Q: What does r2SCAN ΔSCF on r2SCAN+rVV10 geometries give for a surface Al atom (bonded to 4 O, and to N of the adsorbate; 1.2 Å below the adsorbate-free surface's top heavy atom) beside intact adsorbed pyridine on pristine surface of amorphous Al2O3 (coverage = 0.90/nm2) (remark: one small patch, and a learned potential made the glass; its calibration, in a metal, may not carry over; a bond of the surface opens)?
A: The Al 2p3/2 core-level binding energy (CLBE, from the surface's pre-adsorption vacuum level, aligned to one measured peak) is 80.38 eV.